r2SCAN predicts that zirconium silicon telluride in P4/nmm has a volumetric mass density of 5.87 g/cc, an E_coh of 5.11 eV atom⁻¹ and a total DOS at the Fermi energy of 0.228 per eV per atom. In the lab, it shows a density of 6.309 g/cm³ (tetragonal, X-ray density from lattice parameters).
r²SCAN+rVV10 predicts that ZnCs₂H₄ in P3̄m1 has a volumetric mass density of 3.57 g/cc, a formation energy ΔEcp relative to the most competing phases of 51 meV/atom and an E_coh of 2.11 eV atom⁻¹.
r2SCAN predicts that MoB-type tungsten monoboride has a volumetric mass density of 15.58 g/cc, a formation energy ΔEcp relative to the most competing phases of -59 meV/atom and a total DOS at the Fermi energy of 0.29 per eV per atom. When it is measured, the density is 16 g/cm³ (α, tetragonal, theoretical density).
r2SCAN predicts that HgNaPO₄ in Cmcm has a volumetric mass density of 5.95 g/cc, a formation energy ΔEcp relative to the most competing phases of -29 meV/atom and an E_coh of 4.22 eV atom⁻¹.
r2SCAN gives dititanium carbide in Fd3̄m a volumetric mass density of 4.47 g/cc, a formation energy ΔEcp relative to the most competing phases of 5 meV/atom, an E_coh of 6.41 eV atom⁻¹ and a total DOS at the Fermi energy of 0.38 per eV per atom.
r2SCAN predicts that CdAgSb₂O₇ in R3m has a volumetric mass density of 7.03 g/cc, a formation energy ΔEcp relative to the most competing phases of 8 meV/atom and an E_coh of 3.92 eV atom⁻¹.
r2SCAN predicts that Rh3PbGe2 in P21/c has a volumetric mass density of 10.93 g/cc, a formation energy ΔEcp relative to the most competing phases of 10 meV/atom, an E_coh of 4.93 eV atom⁻¹ and a total DOS at the Fermi energy of 0.34 per eV per atom.
PBE gives Ni₃Sr₂ in P3̄m1 a volumetric mass density of 4.58 g/cc, a formation energy ΔEcp relative to the most competing phases of -72 meV/atom, an E_coh of 3.60 eV atom⁻¹ and a total DOS at the Fermi energy of 0.82 per eV per atom.
r2SCAN gives lanthanum oxyselenide in P3̄m1 a volumetric mass density of 6.20 g/cc, a formation energy ΔEcp relative to the most competing phases of -116 meV/atom and an E_coh of 6.61 eV atom⁻¹.
r2SCAN predicts that rubidium tantalate in P4mm has a volumetric mass density of 6.44 g/cc and an E_coh of 6.27 eV atom⁻¹.
r2SCAN gives LaTi6Rh4 in P4/nmm a volumetric mass density of 7.43 g/cc, an E_coh of 5.54 eV atom⁻¹ and a total DOS at the Fermi energy of 0.726 per eV per atom.
r²SCAN+rVV10 predicts that inverse perovskite Ba₃GeO in Pnma has a volumetric mass density of 5.45 g/cc, a formation energy ΔEcp relative to the most competing phases of -34 meV/atom and an E_coh of 4.28 eV atom⁻¹.
r2SCAN gives PaRhSi3 in I4mm a volumetric mass density of 8.31 g/cc, a formation energy ΔEcp relative to the most competing phases of 40 meV/atom, an E_coh of 5.82 eV atom⁻¹ and a total DOS at the Fermi energy of 0.55 per eV per atom.
r2SCAN predicts that TiAl₂Li₆O₈ in P1̄ has a volumetric mass density of 2.60 g/cc, a formation energy ΔEcp relative to the most competing phases of 43 meV/atom and an E_coh of 5.31 eV atom⁻¹.
r2SCAN gives Ag₄Pd₉Ba₄ in R3̄m a volumetric mass density of 8.67 g/cc, a formation energy ΔEcp relative to the most competing phases of 48 meV/atom, an E_coh of 3.75 eV atom⁻¹ and a total DOS at the Fermi energy of 0.28 per eV per atom.
r²SCAN+rVV10 gives PdSr₂O₃ in Immm a volumetric mass density of 6.13 g/cc, a formation energy ΔEcp relative to the most competing phases of -39 meV/atom and an E_coh of 5.15 eV atom⁻¹. Experimentally, it has a density of 6.06 g/cm³ (X-ray density, X-ray powder diffraction).
r2SCAN gives Re₂Si in I4/mmm a volumetric mass density of 16.48 g/cc, a formation energy ΔEcp relative to the most competing phases of 28 meV/atom, an E_coh of 6.70 eV atom⁻¹ and a total DOS at the Fermi energy of 0.36 per eV per atom.
r2SCAN gives LiSiBO₄ in I4̄ a volumetric mass density of 2.77 g/cc, a formation energy ΔEcp relative to the most competing phases of -8 meV/atom and an E_coh of 6.17 eV atom⁻¹.
r2SCAN gives CuLaCaO₄ in I4mm a volumetric mass density of 5.82 g/cc and an E_coh of 5.54 eV atom⁻¹.
r2SCAN gives CuErCa₂H₂ in P4mm a volumetric mass density of 4.36 g/cc and a total DOS at the Fermi energy of 0.385 per eV per atom.
r²SCAN+rVV10 predicts that WOSe₂ in P4/mbm has a volumetric mass density of 7.55 g/cc, a formation energy ΔEcp relative to the most competing phases of 176 meV/atom, an E_coh of 5.07 eV atom⁻¹ and a total DOS at the Fermi energy of 0.06 per eV per atom.
r²SCAN+rVV10 predicts that Ce₇N₈Te₂ in C2/m has a volumetric mass density of 6.96 g/cc and an E_coh of 6.06 eV atom⁻¹.
r2SCAN predicts that NiCo₂Nb in P4/mmm has a volumetric mass density of 9.42 g/cc, an E_coh of 5.23 eV atom⁻¹ and a total DOS at the Fermi energy of 0.296 per eV per atom.
r2SCAN predicts that TaMoO2(PO4)2 in P4/n has a volumetric mass density of 5.07 g/cc, a formation energy ΔEcp relative to the most competing phases of 23 meV/atom and an E_coh of 5.99 eV atom⁻¹.